| compound | theory | remark | result |
|---|---|---|---|
| Re_In in free-standing monolayer InSe | r2SCAN+rVV10 | not checked against measurements | formation energy, neutral charge state, elemental references hcp Re and solid In 4.21 eV |
| Ta substituting for S in free-standing monolayer 2H-WS₂ | r2SCAN+rVV10 | a lower bound, as the guest's own compounds aren't counted; not checked against measurements | energy of formation when neutral, tungsten-rich, taking tantalum from its bcc crystal 4.17 eV; energy of formation when neutral, sulfur-rich, taking tantalum from its bcc crystal 5.44 eV |
| Ga substituting for Mo in free-standing monolayer 2H-MoTe₂ | DFT-HSE06 | a lower bound, as the guest's own compounds aren't counted; not checked against measurements | neutral-state formation energy at Mo-rich chemical potentials, with solid gallium as the Ga source 3.04 eV; neutral-state formation energy at Te-rich chemical potentials, with solid gallium as the Ga source 2.04 eV |
| vanadium on W's site in free-standing monolayer WSi2N4 | DFT-HSE06 | a hybrid suits the metal reservoir poorly; not checked against measurements | neutral formation energy from bcc V and bcc W -0.16 eV |
| Se on S's site beside a vacancy of S in the same plane in free-standing monolayer 2H-MoS2 | rev-vdW-DF2 | not checked against measurements | E_form of the neutral defect relative to elemental solid Se and α-S 3.23 eV |
| Si adatom on free-standing phosphorene | DFT-HSE06 | not checked against measurements | formation energy when neutral (from diamond-structure Si) 1.85 eV |
| free-standing puckered SnS ML with Se at one S site | DFT-HSE06 | a lower bound, as the guest's own compounds aren't counted; not checked against measurements | neutral-state formation energy at Sn-rich chemical potentials, with solid selenium as the Se source -0.76 eV; neutral-state formation energy at S-rich chemical potentials, with solid selenium as the Se source 0.06 eV |
| OH on S's site in free-standing monolayer GeS (puckered) | DFT-HSE06 | a lower bound, as the guest's own compounds aren't counted; not checked against measurements | neutral formation energy, Ge-rich, with O from O₂ gas and H from H₂ gas -1.04 eV; neutral formation energy, S-rich, with O from O₂ gas and H from H₂ gas -0.60 eV |